Simulation summary

crystal; case; theory; remark; result
H interstitial defect near the Al2O3–In0.5Ga0.5As(110) interface; 8.0 Å into the In0.5Ga0.5As from interface 2, the lower (110) face of In0.5Ga0.5As against Al2O3, bonded to 1 As at charge +1, bonded to 1 Ga at charge -1; HSE06 hybrid DFT; "one site in one model; one charge is only metastable; its depth differs with its charge; this method missed its lab check"; "thermodynamic charge-state transition energy (+1/0) from the valence band top of In0.5Ga0.5As 1.09 eV; Ec − E(+1/0), In0.5Ga0.5As -0.57 eV; Fermi level above the amorphous Al2O3 VBM at which charge states +1 and 0 have equal formation energy 4.45 eV; separation between the amorphous Al2O3 conduction-band edge and the +1/0 trap level, EC − Et 0.99 eV; thermodynamic charge-state transition energy (+1/-1) from the valence band top of In0.5Ga0.5As 0.67 eV; Ec − E(+1/-1), In0.5Ga0.5As -0.15 eV"
an As vacancy near the interface of pseudomorphic In0.5Ga0.5As on InP(001); 3.7 Å into the In0.5Ga0.5As from interface 1, at a site bonded to 2 Ga + 2 In; HSE06 hybrid DFT; "one site in one model; a metastable level; this method missed its lab check"; "thermodynamic charge-state transition energy (+3/+2) from the valence band top of In0.5Ga0.5As 0.05 eV; Ec − E(+3/+2), In0.5Ga0.5As 0.46 eV; thermodynamic charge-state transition energy (+3/+2) from the valence band top of InP 0.52 eV; Ec − E(+3/+2), InP 0.80 eV"